Task: estimate the PBEsol result for Ir₅NiGe₄ (space group Pm).
Answer: mean distance from the Ir site to its 11 nearest neighbours 2.715 Å